MACE-MPA-0 (machine-learned potential) predicts that rhombohedral ordered InP0.5As0.5 (space group No. 160) ((11-20) biaxial strain, ε = +1.2%) has an energy relative to the unstrained cell of 2.676 meV/atom and a mean in-plane stress, positive in tension of 1.260 GPa.
DFT-PBE gives orthorhombic Pb4S2SeTe (space group No. 65) (-1% uniaxial strain parallel to [010]) an energy relative to the unstrained cell of 1.149 meV/atom and a uniaxial stress, positive in tension of -1.232 GPa.
PET-OMAD-S (machine-learned potential) gives tetragonal ordered Hf0.25Zr0.75O2 (space group No. 115) ((001) biaxial strain, ε = -3%) an energy relative to the unstrained cell of 35.95 meV/atom and a mean in-plane stress, positive in tension of -18.24 GPa.
PET-OMat-S (machine-learned potential) gives orthorhombic ZrSrSi2 (space group No. 38) ((001) biaxial strain, ε = -0.5%) an energy relative to the unstrained cell of 0.644 meV/atom and a mean in-plane stress, positive in tension of -0.849 GPa.
rigid-ion Morse (force field) predicts that tetragonal SnTi2Ba3O9 (space group No. 123) ((100) biaxial strain, ε = +1.6%) has an energy relative to the unstrained cell of 4.969 meV/atom and a mean in-plane stress, positive in tension of 3.662 GPa.
MACE-MPA-0 (machine-learned potential) predicts that orthorhombic MoSi2C3 (space group No. 44) ([100] axis strained by -2.25%, remaining dimensions unchanged) has an energy relative to the unstrained cell of 5.983 meV/atom and a uniaxial stress, positive in tension of -7.502 GPa.
PBE+D3 gives α-sodium aluminate ((0001) biaxial strain, ε = -1.2%) an energy relative to the unstrained cell of 3.508 meV/atom and a mean in-plane stress, positive in tension of -5.093 GPa.
GFN1-xTB (tight binding) gives trigonal Mo2W2S3Se5 (space group No. 156) ((0001) biaxial strain, ε = -1.6%) an energy relative to the unstrained cell of 5.740 meV/atom and a mean in-plane stress, positive in tension of -3.211 GPa.
rigid-ion Morse (force field) predicts that ilmenite zinc metastannate ((10-10) biaxial strain, ε = +0.5%) has an energy relative to the unstrained cell of 0.446 meV/atom and a mean in-plane stress, positive in tension of 1.263 GPa.
PET-OMat-S (machine-learned potential) gives tetragonal AgTi2 (space group No. 139) (+3% uniaxial strain parallel to [110]) an energy relative to the unstrained cell of 3.106 meV/atom and a uniaxial stress, positive in tension of 1.705 GPa.
rev-vdW-DF2 predicts that trigonal ordered MoSe0.5Te1.5 (space group No. 156) (+1.5% uniaxial strain parallel to [11-20]) has an energy relative to the unstrained cell of 1.957 meV/atom and a uniaxial stress, positive in tension of 1.776 GPa.
DFT-PBE predicts that trigonal AlBN2 (space group No. 156) (shear strain of +1.5% between the [1-100] and [11-20] directions) has an energy relative to the unstrained cell of 0.734 meV/atom and a shear stress of 1.869 GPa.
MEAM (force field) predicts that orthorhombic Ni7Co2Fe2Mn (space group No. 47) ((001) biaxial strain, ε = -1%) has an energy relative to the unstrained cell of 1.929 meV/atom and a mean in-plane stress, positive in tension of -2.780 GPa.
GFN1-xTB (tight binding) predicts that rhombohedral ordered GaP0.6As0.4 (space group No. 160) ((0001) biaxial strain, ε = -2.25%) has an energy relative to the unstrained cell of 10.73 meV/atom and a mean in-plane stress, positive in tension of -3.452 GPa.
DFT-r2SCAN gives monoclinic ordered Si0.5Sn0.5 (space group No. 15) ((001) biaxial strain, ε = +0.5%) an energy relative to the unstrained cell of 0.469 meV/atom and a mean in-plane stress, positive in tension of 0.560 GPa.
PET-OMat-S (machine-learned potential) gives monoclinic Ti3Te4 (space group No. 12) ((001) biaxial strain, ε = -1%) an energy relative to the unstrained cell of 1.460 meV/atom and a mean in-plane stress, positive in tension of -0.994 GPa.
DFT-PBEsol gives K2Hg3Ge2S8 (space group C2) (-1.5% uniaxial strain along [100]) an energy relative to the unstrained cell of 0.308 meV/atom and a uniaxial stress, positive in tension of -0.235 GPa.
DFT-PBE gives orthorhombic ordered W0.5Mo0.5N (space group No. 58) ((001) biaxial strain, ε = +1.6%) (remark: doubtful) an energy relative to the unstrained cell of 11.08 meV/atom.
DFT-PBEsol gives monoclinic Ge7Si5 (space group No. 8) (shear strain of +4.5% between the [001] and [010] directions) an energy relative to the unstrained cell of 6.755 meV/atom and a shear stress of 2.213 GPa.
MACE-MPA-0 (machine-learned potential) gives monoclinic ordered Ge0.25Si0.75 (space group No. 8) ([001] axis strained by +2%, remaining dimensions unchanged) an energy relative to the unstrained cell of 3.041 meV/atom and a uniaxial stress, positive in tension of 2.146 GPa.
SevenNet-l3i5+D3(BJ) (machine-learned potential) predicts that trigonal MoWS2Se2 (space group No. 156) ((0001) biaxial strain, ε = +1.2%) has an energy relative to the unstrained cell of 3.765 meV/atom and a mean in-plane stress, positive in tension of 2.620 GPa.
CHGNet 0.3.0 (machine-learned potential) predicts that monoclinic GeSiN2O (space group No. 8) ((001) biaxial strain, ε = -2.25%) has an energy relative to the unstrained cell of 7.524 meV/atom and a mean in-plane stress, positive in tension of -3.921 GPa.
PET-OMAD-S (machine-learned potential) predicts that an ultrathin sheet of GeBi2Te4 (-1% uniaxial strain along the shortest lattice vector) has an energy relative to the unstrained cell of 0.402 meV/atom and a uniaxial stress, positive in tension of -0.598 N/m.
DFT-PBE predicts that HfZrO4 (space group Pc) (-1% uniaxial strain along [100]) has an energy relative to the unstrained cell of 0.838 meV/atom and a uniaxial stress, positive in tension of -2.208 GPa.
DFT-PBEsol predicts that GeSi3C4 (space group P3m1) (+1.5% biaxial strain in the (0001) plane) has an energy relative to the unstrained cell of 8.197 meV/atom and a mean in-plane stress, positive in tension of 8.016 GPa.
Tersoff (force field) predicts that Ge3Si5 (space group P3m1) (+5.4% shear strain between [1-100] and [11-20]) has an energy relative to the unstrained cell of 10.37 meV/atom and a shear stress of 2.910 GPa.
rigid-ion Morse (force field) gives Mg3ZnO4 (space group C2/m) (+1% biaxial strain in the (001) plane) an energy relative to the unstrained cell of 1.929 meV/atom and a mean in-plane stress, positive in tension of 3.223 GPa.
PET-OMat-S (machine-learned potential) predicts that trigonal CdMgNF (space group No. 156) ((0001) biaxial strain, ε = +3%) has an energy relative to the unstrained cell of 9.467 meV/atom and a mean in-plane stress, positive in tension of 2.952 GPa.
DFT-PBEsol gives orthorhombic Ge5Si (space group No. 44) ((001) biaxial strain, ε = +0.5%) an energy relative to the unstrained cell of 0.434 meV/atom and a mean in-plane stress, positive in tension of 0.659 GPa.
MACE-MPA-0+D3(BJ) (machine-learned potential) predicts that Cd3HgS4 (space group P3m1) (-2% uniaxial strain along [11-20]) has an energy relative to the unstrained cell of 1.109 meV/atom and a uniaxial stress, positive in tension of -0.726 GPa.
DFT-PBE predicts that monoclinic ordered Ge1.5Si1.5N4 (space group No. 6) ([100] axis strained by +1%, remaining dimensions unchanged) has an energy relative to the unstrained cell of 1.120 meV/atom and a uniaxial stress, positive in tension of 3.297 GPa.
PET-OMat-S (machine-learned potential) predicts that MnNiP (space group P-62m) (-0.8% biaxial strain in the (0001) plane) has an energy relative to the unstrained cell of 0.758 meV/atom and a mean in-plane stress, positive in tension of -0.964 GPa.